DFT results

Compound  Space group  Case  Theory  Remark  Result
HfZr3Fe4Cu2  P1  -  LDA  -  density of states N(E) averaged over approximately E_F ± 0.4 eV 1.123 states/eV per atom
LaPtGaN  P4/nmm  neutral Ga-on-La antisite, 32-atom cell, from the pure elements  PET-MAD-S 1.6 (machine-learned potential)  -  formation enthalpy 4.3 eV
Ba2TaAs3  Cmcm  (100) surface, 12.8 Å film  r2SCAN  -  surface energy per unit area 0.6 J m⁻²
face-centered cubic Pd  -  substitutional tungsten atom, 1 in 27  HSEsol  -  density of states N(E) averaged over approximately E_F ± 0.4 eV 1.011 states/eV per atom
TiSi(100)  Cmmm  9.0 Å film  r²SCAN+rVV10  doubtful: it includes the strain energy of another functional's geometry  surface energy per unit area 1.9 J m⁻²
BaAgSb(100)  I41md  7.1 Å film  r2SCAN  -  work function 3.3 eV
TlCuS  P4/nmm  two-dimensional (2D) nanosheet, 2 layers  PBEsol  -  calculated energy band gap 0.4 eV
MgSc5Ir4  P4/mmm  -  r²SCAN+D3(BJ)  -  density of states N(E) averaged over approximately E_F ± 0.2 eV 0.312 states/eV per atom
In4Ga3P2As5  R3m  neutral vacancy on the indium sublattice (site 2 of 4), 42-atom cell, from the pure elements  LDA  doubtful: it includes the strain energy of another functional's geometry  formation enthalpy 3.1 eV
HfNb2Mo8  C2/m  -  r2SCAN  -  density of states N(E) averaged over approximately E_F ± 0.4 eV 0.569 states/eV per atom
TaMo3CN  Imm2  -  r2SCAN  -  mean atomic volume 12 Å3/atom
NiZrP2  P4/nmm  -  PET-OMat-S (machine-learned potential)  -  formation energy -1.0 eV/atom